compound; space group; case; theory; remark; result
AuBr; -; sheet, +1% biaxial strain in its plane; PBE; -; lowest optical-branch frequency at the BZ center (negative for an imaginary mode) 30.39 1/cm
Fe3CoPt3Ni5; Pmm2; -; SevenNet-l3i5 (machine-learned potential); -; lowest optical-branch frequency at the BZ center (negative for an imaginary mode) 54.45 1/cm
AgCuSe; Cmcm; -; MACE-MPA-0+D3(BJ) (machine-learned potential); -; lowest optical-branch frequency at the BZ center (negative for an imaginary mode) 37.78 1/cm
W4Pt3; I4mm; -; PET-OMat-S (machine-learned potential); -; lowest optical-branch frequency at the BZ center (negative for an imaginary mode) 34.64 1/cm
Rb2Ni3S4; Fmmm; -; PBEsol; -; lowest optical-branch frequency at the BZ center (negative for an imaginary mode) 67.86 1/cm
CaSrSn2O6; P4/mmm; -; rigid-ion Morse (force field); -; lowest optical-branch frequency at the BZ center (negative for an imaginary mode) -156.7 1/cm
CdZnTe2; P3m1; -2.4% biaxial strain in the (0001) plane; PBEsol+U; -; lowest optical-branch frequency at the BZ center (negative for an imaginary mode) 31.55 1/cm
Si; C2/m; -; PET-OMat-S (machine-learned potential); -; lowest optical-branch frequency at the BZ center (negative for an imaginary mode) 105.4 1/cm
TiSn2O6; C2; -; PBEsol; -; "lowest optical-branch frequency at the BZ center (negative for an imaginary mode) 137.0 1/cm; ε∞ (isotropic average) 4.338; mean long-wavelength refractive index 2.083"
Cd2AsBr; P3m1; -; SevenNet-0 (machine-learned potential); -; lowest optical-branch frequency at the BZ center (negative for an imaginary mode) 34.30 1/cm
Cu3Au-type Ni3In; -; -; MACE-MPA-0 (machine-learned potential); -; lowest optical-branch frequency at the BZ center (negative for an imaginary mode) 119.7 1/cm
CdZnGa4O8; F-43m; -; PBEsol; -; "lowest optical-branch frequency at the BZ center (negative for an imaginary mode) 125.8 1/cm; ε∞ (isotropic average) 4.388; mean long-wavelength refractive index 2.095; ne − no 0.000"
HfZrO4; P-4m2; -1% uniaxial strain along [001]; PBE; doubtful; lowest optical-branch frequency at the BZ center (negative for an imaginary mode) 76.98 1/cm
PbSrZrSnO6; F-43m; -; PBEsol; -; "lowest optical-branch frequency at the BZ center (negative for an imaginary mode) -169.2 1/cm; ε∞ (isotropic average) 5.437; mean long-wavelength refractive index 2.332; ne − no 0.000"
WNb3; Pmma; -; PBEsol; -; lowest optical-branch frequency at the BZ center (negative for an imaginary mode) 85.06 1/cm
CuNbO3; R3c; -; MACE-MPA-0+D3(BJ) (machine-learned potential); -; lowest optical-branch frequency at the BZ center (negative for an imaginary mode) -33.55 1/cm